DFT results

[HSE12+SOC] Au2CaSi2 in I4/mmm, #139, (100) facet, 8.6 Å thick layer: theoretical E_gap = 0.00 eV
[r2SCAN+D3(BJ)] NbSe2Br2 in C2/m, #12, Se-site Te (site 1 of 2), 1/20 substitution: ΔE_sub = 0.51 eV
[r2SCAN+SOC] Au2Nb3 in I4/mmm, #139, Au-site Cu, 1/10 substitution: density of electronic states g(E) within roughly 0.4 eV on either side of the Fermi level = 0.619 states/eV per atom
[HSE12s] Ir2Fe in C2/m, #12, (100) facet, 9.3 Å thick layer (remark: not the ground state): density of electronic states g(E) within roughly 0.2 eV on either side of the Fermi level = 0.469 states/eV per atom, spin polarisation of the electronic states near the Fermi level = -4.27 %, largest atomic spin magnetic moment = 3.740 μB